- O on Pd(111) under +1.5% strain: HSE06 oxygen adsorption energy (θ = 1/4 ML) -1.29 eV, differential O chemisorption energy (1/4 → 1/2 ML) -0.725 eV, ΔE_ads(O, 1/2 → 1 ML) 0.852 eV, work function change at 1/4 ML 0.67 eV